{"compound": "orthorhombic CrNiCuS4", "space_group": "I222", "method": "r2SCAN+rVV10", "density of states within about 0.4 eV of the Fermi level [states/eV per atom]": 0.552, "highest zone-centre vibration of the computed cell [cm⁻¹]": 490.6, "energy of mixing from Cu2CrS4 and Ni2CrS4 in the I-42m structure [meV/atom]": 7.029}
{"compound": "triclinic ordered CuHgGaTe0.5S2.5", "space_group": "P1", "system": "keeping the Cu2Hg2In2TeS5 lattice", "method": "r2SCAN", "lowest optical phonon at the zone centre (negative if imaginary) [cm⁻¹]": 27.22}
{"compound": "trigonal BiZrLaO6", "space_group": "P312", "method": "PBEsol", "bulk modulus [GPa]": 122}
{"compound": "Ca3BeN2O", "space_group": "P4/mmm", "system": "on the lattice of Sr3BeN2O", "method": "r2SCAN", "lowest optical phonon at the zone centre (negative if imaginary) [cm⁻¹]": -48.74}